DFT results

[PET-OMAD-S (machine-learned potential)] PbSi₂C₂Sn in P3m1: volume = 17.3 Å³ per atom
[SevenNet-0 (machine-learned potential)] Hf₂TaNbN₄ in Pmm2: volume = 11.3 Å³ per atom
[MACE-MPA-0 (machine-learned potential)] ordered Ge₀.₅Si₀.₅O₂ in P2₁, +0.8% biaxial strain in the (001) plane: volume = 16.1 Å³ per atom
[GGA-PBEsol] B20 cobalt monosilicide: volume = 10.5 Å³ per atom